ZrPo (space group P63/mmc), (10-10) surface, 9.8 Å film
functional: r2SCAN
computed Eg: 0.00 eV

tetragonal MgLaSb2 (space group P4/nmm), neutral Sb vacancy (4-fold site), 32-atom cell, from the pure elements
functional: r²SCAN+SOC
remark: doubtful: it includes the strain energy of another functional's geometry
formation energy E_f: 2.90 eV